First-principles data

## Ba3ZrTi2O9 (P-3m1), free carriers (electrons)
HSE06 + spin-orbit coupling results
largest ratio of power factor to scattering time at room temperature with a thermopower of at least 100 μV/K in magnitude: 23 ×10¹⁰ W/(m K² s)

## AuSiAs (C2), holes
r2SCAN + spin-orbit coupling results
remark: The undoped crystal's own electrons and holes change the coefficient by 10 μV/K or more up to 10¹⁸ per cm³ at 600 K and up to 10¹⁹ at 900 K, and the second set's often at heavier doping and lower temperature too. Those values hang on the gap, and on giving electrons and holes the same relaxation time. r2SCAN usually makes a gap too narrow. HSE06 gives these bands a gap of 0.78 eV
maximum PF/τ at room temperature: 22 ×10¹⁰ W/(m K² s)
maximum PF/τ at 600 K: 66 ×10¹⁰ W/(m K² s)
maximum PF/τ at 900 K: 110 ×10¹⁰ W/(m K² s)

## Ag2BiO3 (Pnn2), free carriers (electrons)
r2SCAN + spin-orbit coupling results
remark: The undoped crystal's own electrons and holes change the coefficient by 10 μV/K or more up to 10¹⁹ per cm³ at 900 K, and the second set's often at heavier doping and lower temperature too. Those values, of which some even have their sign reversed, hang on the gap, and on giving electrons and holes the same relaxation time. r2SCAN usually makes a gap too narrow. HSE06 gives these bands a gap of 1.50 eV
maximum PF/τ at room temperature: 8.6 ×10¹⁰ W/(m K² s)
maximum PF/τ at 600 K: 12 ×10¹⁰ W/(m K² s)
maximum PF/τ at 900 K: 13 ×10¹⁰ W/(m K² s)

## CsAlO2 (Fd-3m), free holes
HSE06 + spin-orbit coupling results
maximum PF/τ at room temperature: 36 ×10¹⁰ W/(m K² s)
maximum PF/τ at 600 K: 57 ×10¹⁰ W/(m K² s)
maximum PF/τ at 900 K: 67 ×10¹⁰ W/(m K² s)

## ordered Ba0.5Sr0.5CuSF (P4mm), free carriers (electrons)
r2SCAN + spin-orbit coupling results
maximum PF/τ at room temperature: 7.0 ×10¹⁰ W/(m K² s)
maximum PF/τ at 600 K: 17 ×10¹⁰ W/(m K² s)
maximum PF/τ at 900 K: 27 ×10¹⁰ W/(m K² s)

## Pb2Sb2O7 (Ima2), free holes
r2SCAN + spin-orbit coupling results
maximum PF/τ at room temperature: 12 ×10¹⁰ W/(m K² s)
maximum PF/τ at 600 K: 16 ×10¹⁰ W/(m K² s)
maximum PF/τ at 900 K: 16 ×10¹⁰ W/(m K² s)

## ordered Cd0.75Zn0.25Se (P-43m), free holes
r2SCAN + spin-orbit coupling results
largest ratio of power factor to scattering time at 600 K with a thermopower of at least 100 μV/K in magnitude: 27 ×10¹⁰ W/(m K² s)

## Sr3MgTa2O9 (P-3m1), free holes
r2SCAN + spin-orbit coupling results
maximum PF/τ at room temperature: 32 ×10¹⁰ W/(m K² s)
maximum PF/τ at 600 K: 60 ×10¹⁰ W/(m K² s)
maximum PF/τ at 900 K: 72 ×10¹⁰ W/(m K² s)